Simulation summary

Formula & Space group & Case & Functional & Remark & Result \\
\hline
MoCu$_{6}$Al & P4/mmm & - & PET-OMat-S (machine-learned potential) & - & volume 13 Å³/atom \\
Ti & P6/mmm & -0.75% strain applied along the [0001] axis & HSEsol & - & density of states within about 0.2 eV of the Fermi level 0.427 states/eV per atom; mean Fermi velocity 2.171 10⁵ m/s; energy relative to the unstrained cell 0.683 meV/atom; uniaxial stress, positive in tension -2.283 GPa \\
Ba$_{3}$Sc$_{2}$S$_{6}$ & I4/mmm & - & DFT (r2SCAN) & - & calculated smallest direct gap 1.388 eV \\
ScHfTaO$_{6}$ & P4$_{2}$nm & +1.5% strain applied along the [100] axis & evGW0@r²SCAN & - & calculated band gap 5.4 eV \\
Ti$_{2}$VSi$_{2}$ & P4/mbm & - & DFT (r2SCAN) & - & volume 14 Å³/atom \\
NiCu$_{2}$Al & F$\bar{4}$3m & - & EAM (force field) & without LO-TO splitting & highest zone-center phonon 278 cm-1 \\
WTiSi2 & P4mm & - & DFT (r2SCAN) & - & resistivity at 300 K 15 μΩ cm \\
Cu$_{2}$CdGeSe$_{3}$Te & Cm & +1% strain applied along the [010] axis & r²SCANh & - & calculated smallest direct gap 0.669 eV \\